When NiAs-type platinum monobismuthide(11-20) surface is calculated with DFT (r2SCAN), the adsorption energy of whole H2O in r2SCAN is -0.27 eV.